Computed values

v2-sregTM gives Ca3La3Pd4 in C2 a DOS within ~0.4 eV of E_F of 0.765 states/eV per atom.
BEEF-vdW predicts that the (11-20) surface of YAlCO in P63mc (3.4 Å film) has an ionization potential (IP) of 3.8 eV.
DFT (PBEsol) predicts that the (010) surface plane of FeCr2S4 in No. 12 (4.7 Å film) has a DOS within ~0.2 eV of E_F of 0.393 states/eV per atom, an electron spin polarization in an energy window around E_F of -34.93 % and a maximum spin magnetic moment on a single atom of 1.726 Bohr magnetons.
DFT (r2SCAN) predicts that the neutral V_Rb defect in RbCuCl3 in No. 139 (40-atom cell, from the pure elements) has an E_form of 5.0 eV.
revPBE0 predicts that the In_Tl defect in Tl2ZrBr6 in No. 148 (1 in 8) has a computed largest eigenvalue gap in the neighborhood of the Fermi level of 3.905 eV and a computed HOMO-LUMO gap of 3.905 eV.
hybrid DFT (HSE06) gives the (110) surface plane of MgSc2Pd3 in No. 123 (9.3 Å film) a DOS within ~0.2 eV of E_F of 0.421 states/eV per atom.
hybrid DFT (HSE06) gives the (101) surface plane of Sr2La4Sn3O2 in No. 139 (4.8 Å film) an E_vac − E_CBM of 2.0 eV.
DFT (LDA) gives Mg2MnI4Br2 in No. 12 a maximum spin magnetic moment on a single atom of 4.222 Bohr magnetons.
rev-vdW-DF2 predicts that the neutral V_Ti defect in Ti4PdS8 in No. 216 (52-atom cell, from the pure elements) (remark: doubtful: it includes the strain energy of another functional's geometry) has an E_form of 5.1 eV.
SevenNet-l3i5 (machine-learned potential) predicts that MoRuIrO6 in No. 156 has a minimum optical phonon frequency ω_min at the Γ point (imaginary modes negative) of 121.8 1/cm.
hybrid DFT (HSE06) predicts that the (001) surface plane of Co4GaSe8 in No. 216 (15.0 Å film) has a DOS within ~0.2 eV of E_F of 0.281 states/eV per atom.
vdW-DF3-opt1 gives the neutral W_Zr defect in Zr2WMo3 in No. 166 (24-atom cell) a DOS within ~0.4 eV of E_F of 0.660 states/eV per atom.
DFT (r2SCAN) predicts that the (101) surface plane of Cs2PoCl2Br4 in No. 139 (18.8 Å film) has a γ_surf of 0.1 J/m^2.
GAM predicts that Pb2TeS in Pmmm has a ΔE_f of -0.3 eV/atom.
DFT (r2SCAN) predicts that the (110) surface of Ta4WCr in P4/mmm (9.0 Å film) has a computed E_g of 0.0 eV.
optB88-vdW gives the neutral V_Sc defect (next to 3 As and 3 Te) in Sc6GeAs2Te3 in No. 2 (36-atom cell) a DOS within ~0.4 eV of E_F of 0.319 states/eV per atom.
hybrid DFT (HSE06) predicts that Zn6S5Se in No. 6 has a computed largest eigenvalue gap in the neighborhood of the Fermi level of 3.029 eV and a computed HOMO-LUMO gap of 3.029 eV.
MACE-MPA-0 (machine-learned potential) gives Be2MgZn5S8 in No. 38 a bulk modulus K of 74 GPa.
r2SCAN+D3(BJ)-ATM gives a neutral Sb vacancy (site 2 of 3) in ScSb3Se6 in Cm (30-atom cell) a computed largest eigenvalue gap in the neighborhood of the Fermi level of 0.671 eV and a computed HOMO-LUMO gap of 0.000 eV.
r2SCAN+rVV10 predicts that a free-standing 2D crystal of MgNi3F8 in No. 166 (1 layer) has a ⟨d_NN⟩ of 1.999 Å, a thickness between the outermost atoms of 1.965 Å and a length of lattice vector a of 6.080 Å.
DFT (PBEsol) predicts that the (101) surface plane of Nb4BSi in No. 124 (5.7 Å film) has a γ_surf of 2.9 J/m^2.
SevenNet-0 (machine-learned potential) predicts that Y4Ge2N in I4/mmm has a C44 of 22.10 GPa, a polycrystalline Poisson's ratio ν (Hill average) of 0.335, a longitudinal wave speed c_L in a polycrystal of 4.939 km/s, a polycrystalline transverse sound velocity of 2.458 km/s and a Debye temperature Θ_D from the average sound velocity of 289.8 K.
DFT (r2SCAN) gives a neutral Ti vacancy (site 1 of 2) in Zr2Ti2CrN5 in I4mm (50-atom cell) (remark: not the ground state) a mean outward NN displacement Δr around the defect of 0.108 Å and a maximum atomic displacement in the host lattice of 0.141 Å.
DFT (PBEsol) predicts that the (0001) surface plane of PtNi2Sn4 in No. 166 (8.9 Å film) has a DOS within ~0.2 eV of E_F of 0.524 states/eV per atom.